With ωB97M-V//ωB97X-D3(BJ), we obtain for the unimolecular decomposition CH2I⁻ → I⁻ + CH2 in vacuum (remark: not checked against measurements) a dissociation energy at 0 K of 0.93 eV. Calculations on the gas-phase dissociation CoF2⁺ → CoF⁺ + F with ωB97M-V//ωB97X-D3(BJ) (remark: not checked against measurements) yield a dissociation energy at 0 K of 2.70 eV. Calculations on the reaction TiI4⁺(g) → TiI3(g) + I⁺(g) with ωB97M-V//ωB97X-D3(BJ) (remark: not checked against measurements; unsure, as CCSD(T) disagrees; includes a large, rough spin-orbit shift) yield a dissociation energy at 0 K of 3.16 eV. With ωB97M-V//ωB97X-D3(BJ), we obtain for the gas-phase dissociation SbMe2(NCO)⁺ → SbMe2 + NCO⁺ (remark: not checked against measurements) a dissociation energy at 0 K of 6.60 eV. With ωB97M-V//ωB97X-D3(BJ), we obtain for the gas-phase dissociation MoCl(NMe2)⁻ → MoCl⁻ + NMe2 (remark: not checked against measurements; a ground state's spin is unsure) a dissociation energy at 0 K of 2.87 eV. With ωB97M-V//ωB97X-D3(BJ), we obtain for the gas-phase dissociation GeH2(iBu)⁺ → GeH2⁺ (as loosely held pieces) + iBu (remark: not checked against measurements) a dissociation energy at 0 K of 3.90 eV. Calculations on Cl atom loss from gas-phase Si2HCl5⁻ to give SiCl3SiHCl⁻ (parent molecule: pentachlorodisilane) with ωB97M-V//ωB97X-D3(BJ) (remark: not checked against measurements) yield a dissociation energy at 0 K of 2.72 eV. With ωB97M-V//ωB97X-D3(BJ), we obtain for the gas-phase dissociation GaMe(PH3)⁺ → GaMe⁺ + PH3 (remark: not checked against measurements) a dissociation energy at 0 K of 0.90 eV. Calculations on the formation of Br⁺ and TaCl2Br2 by cleavage of the rearranged molecular ion TaCl2Br3⁺ in the gas phase with ωB97M-V//ωB97X-D3(BJ) (remark: not checked against measurements) yield a dissociation energy at 0 K of 4.98 eV. Calculations on the gas-phase dissociation AlMe2⁺ → AlMe + CH3⁺ with ωB97M-V//ωB97X-D3(BJ) (remark: not checked against measurements) yield a dissociation energy at 0 K of 5.51 eV. With ωB97M-V//ωB97X-D3(BJ), we obtain for the gas-phase dissociation HfCp(NMe2)2⁺ → HfCp(NMe2) + NMe2⁺ (remark: not checked against measurements; spin-contaminated; a ground state's spin is unsure; the ion is taken intact, though it has a lower isomer) a dissociation energy at 0 K of 7.48 eV. With ωB97M-V//ωB97X-D3(BJ), we obtain for the gas-phase dissociation Al(C5Me5)Me2⁻ (rearranged) → Al(C5Me5)Me⁻ (rearranged) + CH3 (remark: not checked against measurements; the ion is at best metastable) a dissociation energy at 0 K of 2.12 eV. With ωB97M-V//ωB97X-D3(BJ), we obtain for the gas-phase dissociation GeMe3(SiH3)⁺ → GeMe3 + SiH3⁺ (remark: not checked against measurements) a dissociation energy at 0 K of 2.61 eV. Calculations on the gas-phase dissociation Si(nPr)F3⁻ → SiF3⁻ + nPr with ωB97M-V//ωB97X-D3(BJ) (remark: not checked against measurements; the ion is at best metastable; a dipole-bound anion wouldn't show in this basis) yield a dissociation energy at 0 K of 0.81 eV. Calculations on the gas-phase dissociation SiF3(OtBu)⁻ (in loosely held pieces) → SiF2(OtBu) + F⁻ with ωB97M-V//ωB97X-D3(BJ) (remark: not checked against measurements) yield a dissociation energy at 0 K of 3.90 eV. With ωB97M-V//ωB97X-D3(BJ), we obtain for the gas-phase dissociation SeEtCl⁺ → SeCl⁺ + C2H5 (remark: not checked against measurements) a dissociation energy at 0 K of 3.27 eV. Calculations on the gas-phase dissociation CF2=CH⁻ → C2HF + F⁻ (parent molecule: 2,2-difluorovinyl radical) with ωB97M-V//ωB97X-D3(BJ) (remark: not checked against measurements) yield a dissociation energy at 0 K of 1.34 eV. Calculations on the gas-phase dissociation BH3(AsH3)⁺ → BH3⁺ + AsH3 with ωB97M-V//ωB97X-D3(BJ) (remark: not checked against measurements) yield a dissociation energy at 0 K of 2.95 eV. Calculations on the gas-phase dissociation BH2Ph⁻ → BH2⁻ + Ph with ωB97M-V//ωB97X-D3(BJ) (remark: not checked against measurements; a ground state's spin is unsure) yield a dissociation energy at 0 K of 5.38 eV. With ωB97M-V//ωB97X-D3(BJ), we obtain for Br loss from PtBr3⁺ to give PtBr2⁺ in the gas phase (remark: not checked against measurements; a ground state's spin is unsure) a dissociation energy at 0 K of 1.75 eV. Calculations on the gas-phase dissociation TaMeCl⁺ → TaCl + CH3⁺ with ωB97M-V//ωB97X-D3(BJ) (remark: not checked against measurements; includes a large, rough spin-orbit shift; a ground state's spin is unsure) yield a dissociation energy at 0 K of 5.64 eV. Calculations on the gas-phase dissociation Ta(NEt)F3⁺ → Ta(NEt)F2⁺ + F with ωB97M-V//ωB97X-D3(BJ) (remark: not checked against measurements) yield a dissociation energy at 0 K of 5.18 eV. Calculations on the gas-phase dissociation Mo(EtCp)(CO)⁻ → Mo(CO) + EtCp⁻ with ωB97M-V//ωB97X-D3(BJ) (remark: not checked against measurements; a ground state's spin is unsure) yield a dissociation energy at 0 K of 3.14 eV. With ωB97M-V//ωB97X-D3(BJ), we obtain for the gas-phase dissociation SnCl3(NHMe)⁻ → SnCl3⁻ + NHMe (remark: not checked against measurements) a dissociation energy at 0 K of 0.66 eV.